compound & case & functional & remark & net s spin on the atom (in its PAW sphere) [electrons] & net p spin on the atom (in its PAW sphere) [electrons] & net d spin on the atom (in its PAW sphere) [electrons] \\
\hline
Ga-Zn-O in the amorphous phase (Ga:Zn at. ratio 1:5) & Ga atom (neighbours O at 1.83, 1.86, 1.86 and 1.89 Å; nearest metal Zn at 2.91 Å; 5.05 Å from the defect) at an O vacancy (charge +1; the missing O was bonded to 4 Zn; nearest metals Zn at 1.8 Å, Zn at 2.3 Å, Zn at 2.5 Å, Zn at 2.7 Å and Zn at 3.1 Å) & LAK on r2SCAN geometries & a learned potential made the glass; it may ionize in a larger cell; this form is never the stable one in HSE06 & 0.004 & 0.004 & 0.001 \\